DFT results

We ran ωB97X-D3(BJ) on the gas-phase ligand exchange Ti(N(CH3)2)2Cl2 + AlCl3 → Ti(N(CH3)2)Cl3 + Al(N(CH3)2)Cl2 and found that its Ti-Cl distance (new bond in the first product) is 2.20 Å, its Ti-Cl Mayer bond order (new bond in the first product) is 1.08, its Hirshfeld charge on the Ti in the first product is 0.43 e, its Al-N distance (new bond in the second product) is 1.75 Å, its Al-N Mayer bond order (new bond in the second product) is 1.25 and its Hirshfeld charge on the Al in the second product is 0.55 e.
When the gas-phase ligand-exchange reaction Ti(CH$_{3}$)$_{3}$Cl + Al(CH$_{3}$)$_{3}$ → Ti(CH$_{3}$)$_{4}$ + Al(CH$_{3}$)$_{2}$Cl is calculated with ωB97X-D3(BJ), the Ti-Cl distance (reacting bond in the first reactant) is 2.21 Å, the Ti-Cl Mayer bond order (reacting bond in the first reactant) is 1.05, the Hirshfeld charge on the Ti in the first reactant is 0.52 e, the Al-C distance (reacting bond in the second reactant) is 1.96 Å, the Al-C Mayer bond order (reacting bond in the second reactant) is 1.05 and the Hirshfeld charge on the Al in the second reactant is 0.59 e.
When the gas-phase silylation Ti(CH3)Cl3 + SiH2Cl2 → Ti(SiHCl2)(CH3)Cl2 + HCl is calculated with ωB97X-D3(BJ), the Ti-Cl distance (reacting bond in the first reactant) is 2.17 Å, the Ti-Cl Mayer bond order (reacting bond in the first reactant) is 1.15, the Hirshfeld charge on the Ti in the first reactant is 0.45 e, the H-Si distance (reacting bond in the second reactant) is 1.47 Å and the H-Si Mayer bond order (reacting bond in the second reactant) is 0.94.
When an intermediate of the gas-phase ligand exchange TiHCl3 + BH3 → TiH2Cl2 + BH2Cl (singlet, with both the old and the new bonds) is calculated with ωB97X-D3(BJ), the Ti-Cl distance (bond that the reaction breaks) is 2.41 Å, the Ti-Cl Mayer bond order (bond that the reaction breaks) is 0.55, the B-H distance (bond that the reaction breaks) is 1.25 Å, the B-H Mayer bond order (bond that the reaction breaks) is 0.73, the Ti-H distance (bond that the reaction forms) is 1.99 Å and the Ti-H Mayer bond order (bond that the reaction forms) is 0.24.